clean In2O3(111) slab with the bixbyite structure, top In atom (originally bonded to 5 O) carrying 3 acac (the surface has 3 H on its O atoms), cell area 1.78 nm² / r²SCAN+rVV10 (remark: a state may be metastable; crowded by its periodic images) / Bader partial charge on the indium atom: 2.02 e / Q_Bader(ligands, total): -2.28 e / outward atomic displacement of In: 1.02 Å / d_min(In–surface): 2.15 Å / residual coordination number of the In atom to the surface: 3